DFT results

We ran DFT (r2SCAN) on the neutral Te vacancy (V_Te) (site 4 of 4) in magnesium zinc telluride Mg₂Zn₅Te₇ (No. 44) (28-atom cell, from the pure elements) and found that its ΔEf is 3.50 eV.

We ran vdW-DF3-opt2 on NbNi2Cu (Pmmn) and found that its computed Eg is 0.00 eV.

We ran SOGGA11-X on the neutral Cl vacancy (V_Cl) (next to 5 Li) in lithium chromium chloride Li₅CrCl₈ (No. 65) (28-atom cell) and found that its computed largest energy gap near the Fermi level is 3.312 eV, its computed electronic gap between occupied and empty levels is 0.000 eV, its M_tot per cell is 7 Bohr magnetons and its maximum site-projected spin moment is 3.399 Bohr magnetons.

We ran MS0 on a 2D slab of lutetium oxybromide (No. 166) (2 layers) and found that its hole conductivity effective mass (directional harmonic mean) is 1.475 mₑ.

When intermetallic Co₄Al (No. 12) is calculated with DFT-PBEsol, the computed Eg is 0.00 eV.

We ran DFT-PBEsol on an Y-for-La substitution (Y_La) (13-fold site) in intermetallic La₃Zn₂ (No. 139) (1 in 15) and found that its DOS near EF (about ±0.4 eV) is 1.023 states/eV per atom.

When a (111) slab of intermetallic WIr₃ (No. 221) (6.7 Å film) is calculated with DFT-PBEsol, the surface formation energy is 2.77 J/m².

When a (112̄0) slab of rubidium hexafluororuthenate(V) (No. 166) (3.9 Å film) is calculated with DFT-PBEsol, the E_vac − E_CBM is 6.22 eV.

When a Cd-for-Ga substitution (Cd_Ga) (next to 3 As and 1 P) in Al₂Ga₃P₂As₃ (No. 5) (1 in 9) is calculated with DFT (r2SCAN), the lattice parameter a is 12.55 Å, the unit-cell parameter b is 5.591 Å, the c-axis length is 8.883 Å, the average nearest-neighbor distance at the 4-coordinate dopant site is 2.575 Å and the relative variation of the volume per atom is 1.349 %.

When intermetallic SrYMg₄Pt₂ (No. 6) is calculated with hybrid DFT (HSE06), the average volume per atom is 23.2 Å³ per atom.

We ran TM on the (10-10) surface of HfNiAuAl (P-3m1) (11.0 Å film) (remark: doubtful: it includes the strain energy of another functional's geometry) and found that its surface formation energy is 2.55 J/m².

When a Te-for-Br substitution (Te_Br) in Sc₂S₂BrI (No. 25) (1 in 4) is calculated with r2SCAN+D3(BJ), the M_tot per cell is 1 Bohr magnetons and the maximum site-projected spin moment is 0.549 Bohr magnetons.

When the neutral O vacancy (V_O) (site 2 of 4) in TiHfGe₂O₈ (No. 44) (24-atom cell) is calculated with AM05, the computed largest energy gap near the Fermi level is 0.857 eV and the computed electronic gap between occupied and empty levels is 0.857 eV.

When the (100) surface of LaCo2Ga5 (Immm) (4.0 Å film) is calculated with DFT (r2SCAN), the average nearest-neighbor distance is 2.417 Å, the separation of the film's two opposite outermost atomic planes is 2.128 Å and the minimum interatomic distance is 2.336 Å.

We ran DFT-PBEsol on a (110) slab of strontium calcium oxide SrCaO₂ (No. 123) (22.3 Å film) and found that its surface formation energy is 0.56 J/m².

We ran DFT (LDA) on Ta substituting for Hf (site 2 of 2) in Hf4ZrS10 (P-3m1) (1 in 12) (remark: doubtful: it includes the strain energy of another functional's geometry) and found that its ΔE_sub is 1.97 eV.

When the neutral Ge vacancy (Vac_Ge) in vanadium tin germanide V₆SnGe (No. 200) (32-atom cell) is calculated with hybrid DFT (HSE06), the DOS near EF (about ±0.4 eV) is 0.792 states/eV per atom.

We ran HSE06+D3 on a 2D slab of scandium oxyiodide (No. 12) (2 layers) and found that its cleavage energy is 0.16 J/m².

We ran hybrid DFT (HSE06) on a neutral O vacancy (site 1 of 3) in KCr3O8 (P-1) (36-atom cell, from the pure elements) and found that its ΔEf is 3.05 eV.

When a (100) slab of TlHBr₂ (No. 140) (3.7 Å film) is calculated with TASK, the IP is 6.82 eV.

We ran DFT (r2SCAN) on the neutral O vacancy (V_O) (3-fold site) in potassium aluminum oxide K₃AlO₃ (No. 12) (28-atom cell, from the pure elements) and found that its ΔEf is 6.37 eV.

We ran PET-OMAD-S (machine-learned potential) on a Cl-for-S substitution (Cl_S) (next to 3 Sn) in a sheet of Sn₂TaS₄Se₂ (1 in 12) and found that its ΔE_sub is -0.65 eV.

We ran r2SCANh+SOC on neutral antisite Ga on the In sublattice (Ga_In) (site 2 of 5) in Ga₃In₅As₄Sb₄ (No. 1) (32-atom cell) and found that its computed largest energy gap near the Fermi level is 0.227 eV and its computed electronic gap between occupied and empty levels is 0.227 eV.

We ran mBEEF on Ga₄N₂AsSb (No. 115) (remark: doubtful) and found that its DOS near EF (about ±0.4 eV) is 0.178 states/eV per atom.